DFT results

r2SCAN+rVV10 gives an adsorbed niobium cluster of 5 atoms on clean MgO(100) (lowest heaped or upright form) a smallest Nb-Nb separation within the cluster of 2.50 Å, a minimum distance to surface O atoms of 2.21 Å, a Bader charge transfer from the cluster to the support (positive when the cluster loses electrons) of -0.06 e, a sum of the Hirshfeld spin moments of the cluster atoms of 0.8 Bohr magnetons and a cluster/support interaction energy with the isolated cluster kept at its adsorbed geometry (positive for attraction) of 4.67 eV.
PBEsol gives a 3-atom Nb cluster on Rh(111) (lowest flat-lying form) a smallest Nb-Nb separation within the cluster of 3.12 Å, a minimum distance to surface Rh atoms of 2.31 Å, a Bader charge transfer from the cluster to the support (positive when the cluster loses electrons) of 2.38 e, a sum of the Hirshfeld spin moments of the cluster atoms of 0.0 Bohr magnetons and a cluster/support interaction energy with the isolated cluster kept at its adsorbed geometry (positive for attraction) of 17.26 eV.